Q: What does AM05 give for a neutral Mo-on-Pt antisite in NbMo2Pt (P42/mmc) (32-atom cell, from the pure elements) (remark: doubtful: it includes the strain energy of another functional's geometry)?
A: The E_f is 0.78 eV.

Task: estimate the HISS result for a substitutional Mg impurity at the Cu site (Mg_Cu) in T′-CuLa2O4 (1 in every 5 substituted).
Answer: density of electronic states g(E) within roughly 0.4 eV on either side of the Fermi level 0.045 states/eV per atom

Task: estimate the r2SCAN+SOC result for TaW (Fd-3m).
Answer: atomic volume 16.8 Å3/atom

Q: What does r2SCAN give for a substitutional Al atom (Al_Ag) in fcc Ag (1 in every 27 substituted) (remark: doubtful)?
A: The density of electronic states g(E) within roughly 0.4 eV on either side of the Fermi level is 0.309 states/eV per atom.

Task: estimate the HSE06+D3(BJ) result for a 2D sheet of Pt5Se7Te3 (Cm) (layer number N = 1).
Answer: calculated energy band gap 1.40 eV

Task: estimate the PBEsol result for a neutral native Ni interstitial (Ni_i) in F6GaNiTl (P312) (27 atoms/cell).
Answer: net magnetic moment of the simulation cell (spin only) 6 Bohr magnetons and largest local spin magnetic moment μ_spin 1.625 Bohr magnetons

Task: estimate the PBEsol result for CdSb5Si2Ti4 (Cm) (long dopant–dopant distance) (remark: doubtful).
Answer: energy of the pair relative to the two isolated defects -0.177 eV

Q: What does r2SCAN give for a substitutional Sc impurity at the Pt site (Sc_Pt) in BPt2 (P63/mmc) (1 in every 16 substituted)?
A: The energy of substitution is -2.57 eV.